First-principles data

crystal & symmetry & theory & remark & alloy formation enthalpy from the R-3m parent compounds Sc3In2N5 and Sc3Al2N5 [meV per atom] \\
\hline
monoclinic InAlSc3N5 & No. 10 & HSEsol & doubtful: it includes the strain energy of another functional's geometry & 42.31 \\